First-principles data

## SnGe2O6 [P-31m]
MACE-MPA-0 (machine-learned potential) results
bulk modulus B: 191 GPa